With r2SCAN meta-GGA, we obtain for P at the coincidence interface of Ru(0001) with Ti-terminated TiN(111) (substituting on the most open Ru site, one solute atom per 1.01 nm², matched at 16:13 surface cells, rotated by 13.9°, TiN strained by 0.3% and 0.3%) (remark: not checked against measurements; an idealized interface, with no sites tried inside the TiN) a dopant or impurity segregation energy, bulk Ru substitutional site as zero (negative if trapped) of -0.92 eV.

With RPBE, we obtain for Co solute atom at the [0001]-tilt Σ7 (21-30) symmetric GB in hexagonal close-packed Ru (1 solute atom per 0.61 nm²) (remark: the same calculation in r2SCAN missed its lab check) a solute binding energy at the most stable site relative to a substitutional site in bulk Ru, negative if bound of -0.42 eV.